compound, space group, theory, computed min. direct gap [eV]
zirconium orthosilicate (ZrSiO4), F-43m, r2SCAN, 5.456